Relaxed structures from a DFT study of interstitial H near the interface of HfO2/SiO2 on Si0.75Ge0.25(001) strained to Si

They can include metastable forms and reference structures, such as a clean host or a free molecule. Learned potentials proposed many of the starting structures, and made any amorphous part.

A periodic cell (Ge44H9Hf66O260Si200, net moment 1 μB), relaxed in HSE06:
579
Lattice="10.8885 10.8885 0 -10.8885 10.8885 0 1.0626 -0.3853 38.1647" pbc="T T T"
O -2.598 8.152 0.138
O -8.072 13.668 0.096
O 2.819 13.668 0.095
O -2.6 19.041 0.142
Si -1.434 9.285 0.202
Si -6.867 14.761 0.231
Si 4.022 14.762 0.23
Si -1.434 20.171 0.206
Si 1.573 1.76 0.336
Si 1.976 7.078 0.297
Si -6.857 9.407 0.268
Si 4.04 9.409 0.281
Si 1.575 12.648 0.334
Si 1.971 17.964 0.294
Si -3.705 7 0.4
Si -3.705 17.887 0.405
Si -1.781 3.582 0.495
Si -3.416 12.705 0.498
Si 7.471 12.703 0.504
Si -1.78 14.473 0.491
Si 0.22 8.157 1.502
Ge -8.088 10.959 1.544
Ge 2.801 10.962 1.549
Si 0.22 19.042 1.505
Si 3.039 5.52 1.638
Ge -5.334 8.201 1.612
Ge 5.56 8.2 1.628
Si -2.403 10.954 1.633
Si 8.485 10.951 1.64
Si -5.239 13.679 1.616
Si 5.648 13.681 1.62
Si 3.038 16.409 1.637
Ge -2.612 5.406 1.735
Ge -2.611 16.292 1.737
Ge 0.036 2.774 1.762
Ge 0.036 13.663 1.758
Ge -3.914 9.637 2.949
Si -6.623 12.277 2.929
Si 4.264 12.282 2.936
Ge 1.52 4.234 2.991
Si -1.107 6.809 2.95
Si -9.402 9.544 2.967
Si 1.484 9.546 2.968
Ge 6.983 9.633 2.969
Ge 1.518 15.124 2.988
Si -1.106 17.693 2.954
Si -4.008 4.12 3.134
Si -6.585 6.828 3.096
Si 4.303 6.823 3.103
Si -4.008 15.002 3.132
Si -1.153 1.312 3.17
Si -1.155 12.201 3.165
Ge 2.899 2.751 4.339
Ge -2.53 8.184 4.318
Ge 2.893 13.646 4.343
Ge -2.517 19.062 4.336
Si -2.576 2.738 4.415
Si 0.162 5.529 4.426
Si -8.009 8.222 4.359
Si 2.875 8.221 4.359
Si -5.311 10.948 4.362
Si 5.576 10.952 4.37
Si -2.577 13.622 4.415
Si 0.164 16.414 4.431
Si -5.276 5.503 4.506
Si 5.614 5.492 4.509
Si -10.661 10.864 4.465
Si 0.221 10.866 4.463
Si 1.525 6.878 5.736
Si -1.203 9.545 5.744
Si -3.951 12.274 5.732
Si 6.938 12.284 5.736
Si 1.531 17.766 5.736
Si 1.557 1.391 5.79
Si -1.194 4.123 5.766
Si 4.22 4.121 5.766
Si -3.887 6.869 5.804
Si 7.005 6.851 5.811
Si 9.707 9.539 5.757
Si -6.639 9.573 5.753
Si 4.242 9.572 5.753
Si 1.545 12.285 5.788
Si -1.195 15.005 5.767
Si 4.215 15.023 5.763
Si 0.175 2.759 7.139
Si -2.522 5.512 7.144
Ge 2.861 5.496 7.135
Ge 0.114 8.169 7.133
Si 5.614 8.216 7.143
Ge -2.575 10.918 7.124
Ge 8.319 10.915 7.111
Si 2.916 10.957 7.145
Ge -5.316 13.618 7.124
Ge 5.568 13.638 7.12
Ge 2.866 16.396 7.147
Si -5.27 8.228 7.156
Si -7.955 10.955 7.152
Si 0.167 13.649 7.15
Si -2.52 16.379 7.158
Ge 0.147 19.059 7.154
Si -1.19 1.399 8.49
Si 1.501 4.129 8.533
Ge -3.944 4.174 8.499
Si 4.269 6.837 8.508
Si -6.614 6.85 8.524
Ge -9.352 9.593 8.52
Ge 1.478 9.607 8.488
Si 6.963 9.563 8.528
Si -1.203 12.294 8.512
Ge -3.934 15.02 8.515
Si 1.498 15.025 8.534
Si -1.211 6.824 8.584
Si -3.923 9.57 8.555
Si -6.633 12.281 8.577
Si 4.242 12.292 8.555
Si -1.203 17.709 8.576
Ge -2.575 2.755 9.882
Si 2.907 2.817 9.887
Si -5.306 5.504 9.926
Si 0.159 5.466 9.935
Si 5.579 5.475 9.902
Ge -7.963 8.204 9.945
Si -2.573 8.212 9.93
Ge 2.856 8.189 9.865
Si 8.316 8.21 9.904
Si 0.089 10.927 9.893
Si 5.637 10.944 9.89
Si 11.001 10.921 9.872
Si -5.233 10.953 9.939
Si 2.9 13.711 9.881
Si 0.169 16.369 9.941
Ge -2.57 13.627 9.952
Si 1.512 1.413 11.107
Si 1.491 12.326 11.108
Si 6.936 6.834 11.214
Si 4.242 9.587 11.161
Si -1.233 4.125 11.26
Si 4.264 4.141 11.341
Si 1.508 6.832 11.303
Si -3.946 6.852 11.267
Si -6.545 9.579 11.278
Si -1.246 9.579 11.336
Si 9.663 9.573 11.295
Si 6.951 12.301 11.31
Si 4.258 15.037 11.333
Si -1.226 15.052 11.285
Si 1.517 17.731 11.322
Si -3.93 12.28 11.41
Ge 0.113 2.654 12.522
Ge 5.488 8.144 12.549
Ge -7.963 11.022 12.486
Ge 2.887 11.01 12.46
Ge 0.131 13.59 12.547
Ge -2.604 5.486 12.668
Si 2.915 5.548 12.684
Ge -5.233 8.208 12.745
Si 0.149 8.203 12.656
Si 8.3 10.943 12.665
Si 5.615 13.65 12.721
Ge -2.598 16.433 12.681
Si 2.933 16.454 12.696
Si 0.16 19.117 12.667
Si -2.59 10.901 12.799
Si -5.267 13.686 12.782
Si 1.576 9.624 13.846
Ge 1.51 4.074 13.855
Si -9.269 9.62 13.857
Ge 6.755 9.639 13.907
Ge 1.516 15.016 13.899
Si -1.195 6.861 14.048
Si 9.718 12.191 14.045
Si 4.214 12.257 14.003
Si -6.642 12.248 14.057
Si -1.161 12.247 14.064
Si 6.942 14.995 14.136
Si -1.219 17.828 14.075
Si 4.169 6.937 14.154
Si -3.93 15.083 14.17
Si 4.208 17.813 14.181
Ge -3.881 9.542 14.343
Si 2.588 2.51 15.216
Si -0.027 5.216 15.195
Si 2.602 13.415 15.209
Si -0.038 16.17 15.213
Si 0.512 0.178 15.294
Si -2.22 2.962 15.294
Si -7.655 8.788 15.327
Si 3.204 8.809 15.298
Si 4.991 10.452 15.281
Si 0.505 11.094 15.295
Si -2.216 13.91 15.316
Si -5.076 5.754 15.444
Si 5.864 5.921 15.431
Si -5.866 10.446 15.372
Si -2.669 7.833 15.619
O 1.504 1.402 15.738
O 1.525 12.296 15.713
O -1.127 4.107 15.751
O 6.952 7.095 15.767
Si 8.374 7.893 15.816
H 8.212 9.368 15.771
O -1.131 15.059 15.783
O -3.862 6.758 15.87
H 0.732 5.821 16.308
H 0.715 16.772 16.333
O 3.053 3.318 16.544
O 8.174 13.07 16.642
O 3.117 14.119 16.575
O 0.292 10.275 16.706
H 5.413 10.819 16.663
O -2.72 13.121 16.656
O 0.282 21.115 16.694
O 2.46 8.682 16.786
H -5.633 10.873 16.781
O 2.464 19.548 16.801
O 5.242 5.51 16.881
O 5.137 16.253 16.875
O -2.016 8.05 17.115
O -1.939 18.574 17.318
Si 1.259 9.364 17.661
Si 1.288 20.271 17.673
Si 2.625 3.424 18.097
Si 2.678 14.156 18.127
O 6.534 14.422 18.075
O -4.356 14.485 18.081
O 1.105 4.02 18.228
O -0.863 5.896 18.166
Si -2.992 13.615 18.172
Si 7.906 13.574 18.154
Si 5.376 4.708 18.267
Si -1.111 7.484 18.346
O 0.319 8.231 18.324
O 1.154 14.71 18.276
Si 5.357 15.503 18.279
O -0.546 16.717 18.368
O 0.389 19.172 18.444
Si -0.941 18.26 18.524
O -1.608 3.432 18.623
O 3.872 4.274 18.722
O 2.773 12.677 18.743
O -1.601 14.321 18.657
Si -0.363 4.484 18.803
O -8.89 10.326 18.778
O -8.167 12.851 18.752
O 3.892 15.013 18.795
O 1.931 10.214 18.862
Si -0.257 15.231 18.907
O -3.413 12.396 19.123
O 7.517 12.352 19.115
O -4.93 5.554 19.454
O 5.972 5.602 19.479
Si 2.093 11.588 19.705
Si -8.786 11.682 19.657
O -1.864 7.738 19.787
O -1.751 18.524 19.921
O 0.6 1.29 20.04
O 6.739 10.031 20.149
O -4.195 10.071 20.133
O 0.61 12.156 20.085
O -0.16 4.71 20.377
Si -3.329 11.43 20.406
Si 7.588 11.405 20.412
O -0.067 15.384 20.489
O -1.732 11.142 20.588
O 9.183 11.13 20.617
Si -4.495 5.171 20.969
O -7.923 11.47 20.999
Si -4.483 16.066 20.983
O 2.948 11.405 21.054
Si -0.445 1.028 21.216
O -3.056 4.511 21.247
Si -0.471 11.893 21.233
O -3.035 15.42 21.252
Si -1.678 7.97 21.383
Hf -4.873 8.784 21.45
Hf 6.034 8.766 21.471
Si -1.649 18.827 21.499
O -5.589 15.031 21.596
O 5.283 15.045 21.606
O -4.493 6.644 21.666
O 6.394 6.632 21.712
O 3.276 5.747 21.835
O -0.509 8.918 21.769
O -3.784 12.081 21.804
O 7.109 12.066 21.797
O 3.24 16.631 21.845
O -0.548 19.849 21.889
Hf -1.164 4.45 21.988
O -6.714 8.205 22.028
Hf -1.17 15.293 22.047
O -0.828 2.4 22.066
O 4.186 8.21 22.068
O -0.863 13.245 22.112
O -1.563 6.556 22.227
O -3.021 8.544 22.201
O 2.866 3.138 22.315
O 1.585 7.688 22.309
O 7.866 8.504 22.259
O 2.868 14.011 22.347
O -1.516 17.421 22.346
O 1.575 18.604 22.316
Si 3.906 4.352 22.355
Si 3.89 15.243 22.365
O 0.243 0.288 22.486
Si 3.042 7.172 22.543
O 0.178 11.133 22.508
Si 3.031 18.071 22.533
O -5.444 10.234 22.738
O 5.455 10.225 22.745
Hf -7.742 11.924 22.912
Hf 3.147 11.901 22.959
O 0.402 4.794 23.314
Hf 0.719 9.208 23.292
O 0.395 15.663 23.348
Hf 0.741 20.131 23.331
O -8.245 9.959 23.441
Hf -3.301 6.621 23.488
O 2.614 9.93 23.462
Hf -3.309 17.488 23.54
Hf -4.295 11.717 23.689
Hf 6.604 11.716 23.687
O -5.992 12.796 23.731
O 4.914 12.8 23.735
O 1.618 1.82 23.9
O 1.594 12.687 23.896
O 3.854 4.574 24.012
O -4.405 4.995 23.993
O 3.85 15.473 24.02
O -4.416 15.857 24.009
Hf -0.426 1.541 24.107
O -2.022 4.849 24.106
Hf -0.44 12.399 24.135
O 3.361 7.184 24.216
O -4.994 7.591 24.214
O 5.889 7.576 24.25
O -2.474 12.842 24.196
O 8.428 12.857 24.167
O -2.03 15.714 24.162
O 3.365 18.092 24.206
Hf 1.857 3.826 24.345
Hf -6.422 9.184 24.298
Hf 4.465 9.168 24.294
Hf 1.857 14.695 24.36
O 0.587 7.805 24.823
O 0.595 18.706 24.839
Hf -0.456 6.016 24.897
O -2.15 7.423 24.947
O -0.238 10.575 24.906
O 10.664 10.609 24.895
Hf -0.454 16.911 24.903
O -2.151 18.312 24.977
O -4.652 10.137 25.059
O 6.23 10.14 25.064
Hf 5.044 5.885 25.173
O 3.72 11.21 25.229
Hf -3.388 14.465 25.207
Hf 7.514 14.479 25.179
Hf 5.052 16.791 25.154
O -7.161 11.198 25.256
O 0.124 3.053 25.421
O 0.131 13.922 25.44
O 1.382 5.467 25.629
O 1.386 16.357 25.632
O -4.32 12.543 25.698
O 6.594 12.549 25.691
Hf -6.356 13.052 25.872
Hf 4.555 13.06 25.87
O 2.719 3.002 26.066
O 2.731 13.872 26.069
O -5.305 14.871 26.121
O 5.6 14.879 26.095
Hf 2.164 7.301 26.18
O -7.17 8.757 26.196
O 3.716 8.759 26.191
Hf 2.171 18.187 26.184
O 6.709 6.239 26.505
O -4.185 6.256 26.496
O 3.757 6.009 26.684
O -2.277 9.747 26.689
O 8.625 9.753 26.69
O 3.768 16.895 26.676
O -1.097 5.981 26.771
O -1.084 16.868 26.785
Hf -2.581 7.563 26.946
Hf -4.055 10.629 26.924
Hf 6.842 10.628 26.922
O 1.47 0.761 27.027
Hf 8.31 7.561 26.967
O 1.291 9.101 27.039
Hf -0.356 10.401 26.96
Hf 10.54 10.42 26.956
O 1.46 11.638 27.024
O 1.289 19.995 27.044
O -2.892 3.741 27.075
Hf -7.86 10.452 27.088
Hf 3.028 10.456 27.071
O -2.9 14.619 27.098
O -0.949 1.445 27.21
O -0.958 12.317 27.213
Hf 0.945 2.699 27.326
Hf 0.944 13.574 27.336
O -6.196 11.783 27.528
O 4.704 11.769 27.509
O -4.386 8.811 27.728
O 6.516 8.808 27.73
Hf -4.371 4.903 28.06
Hf -4.372 15.789 28.081
O 1.947 6.884 28.236
O -0.903 7.921 28.179
O 1.958 17.776 28.238
O -0.909 18.803 28.201
O 7.269 12.014 28.349
O -0.494 3.901 28.366
O -3.624 12.007 28.355
O -0.496 14.776 28.374
O 2.246 3.769 28.49
Hf 8.881 13.374 28.546
O 2.245 14.656 28.49
Hf -2.009 13.361 28.554
O 4.914 14.555 28.629
Hf 3.386 5.45 28.668
O -2.856 6.161 28.708
O -5.98 14.566 28.662
Hf 3.389 16.336 28.66
O -2.855 17.041 28.723
Hf -0.925 5.844 28.91
Hf -0.922 16.721 28.919
O -5.663 6.38 29.015
O 5.222 6.388 29.018
O -8.112 9.7 29.05
O 2.78 9.702 29.035
O -0.261 10.308 29.04
O 10.628 10.314 29.032
Hf 0.842 8.493 29.142
Hf 0.836 19.38 29.145
Hf -5.292 12.755 29.372
Hf 5.6 12.755 29.365
O 0.921 1.852 29.525
O 0.924 12.734 29.523
Hf -5.12 8.319 29.557
Hf 5.768 8.326 29.557
O -3.587 14.328 29.582
O 7.301 14.339 29.571
O -5.48 10.472 29.82
O 5.407 10.474 29.816
O -7.157 12.383 30.07
O 3.733 12.384 30.058
O 0.178 6.924 30.277
O 0.189 17.801 30.28
Hf 2.354 2.954 30.37
O -1.615 12.74 30.443
O 9.269 12.746 30.435
Hf 2.356 13.841 30.37
O 2.886 5.094 30.546
O -3.506 8.204 30.535
O 7.38 8.208 30.537
O 2.899 15.975 30.542
Hf -7.273 10.355 30.694
Hf 3.609 10.355 30.686
Hf 10.891 11.357 30.748
Hf 0.007 11.354 30.752
O -1.345 4.636 30.911
O -1.347 15.521 30.916
O 0.913 9.342 31.05
O -6.472 8.469 31.064
O 4.411 8.472 31.061
O 0.892 20.229 31.05
O -5.035 13.365 31.415
O 5.852 13.373 31.405
Hf -2.96 14.11 31.569
Hf 7.929 14.114 31.561
O 1.943 0.828 31.765
O 1.06 3.668 31.831
O 1.951 11.722 31.763
O 1.06 14.558 31.827
Si -0.308 4.48 32.128
Si -3.173 8.391 32.101
Si 7.713 8.392 32.103
Si -0.307 15.367 32.131
O 3.506 3.372 32.225
O -3.819 4.908 32.238
O 3.505 14.257 32.228
O -3.821 15.795 32.243
Hf 0.273 7.849 32.304
Hf 0.27 18.734 32.306
O 2.395 7.199 32.425
O -1.716 7.826 32.359
O -1.008 10.963 32.445
O 9.876 10.973 32.442
O 2.395 18.086 32.423
O -1.719 18.711 32.359
O -3.42 9.933 32.488
O 7.467 9.933 32.491
Hf 2.514 5.172 32.623
Hf 2.515 16.06 32.62
Si -6.064 13.471 32.677
Si 4.829 13.474 32.674
O 0.351 5.795 32.776
O -3.073 12.574 32.8
O 7.809 12.578 32.794
O 0.351 16.681 32.782
O -4.383 7.573 32.911
O 6.503 7.574 32.912
O -7.677 9.825 32.866
O 3.215 9.828 32.865
O -6.643 11.993 33.045
O 4.255 11.994 33.044
O 4.726 5.938 33.103
Hf -6.834 7.937 33.125
Hf 4.054 7.94 33.125
Si -2.476 11.116 33.093
Si 8.409 11.122 33.091
O 4.728 16.826 33.102
O -1.127 3.573 33.231
Si -4.513 5.925 33.245
Si 6.374 5.925 33.248
Si -8.151 11.346 33.155
Si 2.746 11.35 33.153
O -1.125 14.459 33.235
O -5.468 14.19 34.012
O 5.424 14.193 34.01
O 0.293 8.707 34.092
O 0.29 19.595 34.093
O 1.909 0.77 34.465
O 1.915 11.664 34.462
O 2.434 5.191 34.584
O 2.436 16.077 34.58
O -3.706 5.828 34.658
O -2.631 10.938 34.715
O 8.256 10.945 34.714
O -3.709 16.718 34.661
Si -0.917 3.42 34.891
Si -0.917 14.307 34.895
O 3.416 7.598 34.98
O 3.414 18.483 34.979
O 0.609 2.872 35.23
O 0.61 13.761 35.233
O -1.267 4.896 35.431
O -1.633 7.451 35.4
O -2.104 13.373 35.425
O 8.783 13.378 35.424
O -1.272 15.782 35.434
O -1.634 18.338 35.404
O 3.473 2.518 35.489
Si -0.14 8.129 35.523
O 3.475 13.411 35.488
Si -5.792 13.666 35.537
Si 5.099 13.67 35.535
Si -0.141 19.015 35.525
Si 1.942 1.944 35.592
Si -2.408 6.049 35.618
Si 2.434 6.442 35.6
Si 1.945 12.834 35.591
Si -2.412 16.937 35.622
Si 2.433 17.327 35.599
Si -3.096 12.115 35.717
Si 7.793 12.119 35.718
O -4.706 12.442 35.661
O 6.183 12.445 35.663
O 0.93 6.976 35.881
O 0.928 17.86 35.877
O -0.092 9.201 36.772
O -5.464 14.658 36.79
O 5.425 14.661 36.789
O -0.09 20.085 36.776
O 1.847 1.251 37.05
O 1.851 12.138 37.047
O 2.829 5.872 37.073
O -3.033 5.986 37.112
O 2.824 16.755 37.071
O -3.036 16.875 37.117
H -5.154 9.597 37.222
H 5.749 9.599 37.238
O -2.797 11.661 37.226
O 8.093 11.665 37.227
H -0.227 3.632 37.34
H -0.225 14.527 37.339
O -6.914 7.93 37.969
O 3.986 7.93 37.978
